Calculations on cubic Zr₆CdIn (F4₁32, No. 210) (2:2 superlattice) with revTPSS (remark: doubtful: it includes the strain energy of another functional's geometry) yield a heat of formation of -0.2 eV atom⁻¹.

Calculations on tetragonal Au₂NiGa (I4/mmm, No. 139) with LDA (remark: doubtful: it includes the strain energy of another functional's geometry) yield a heat of formation of -0.1 eV atom⁻¹.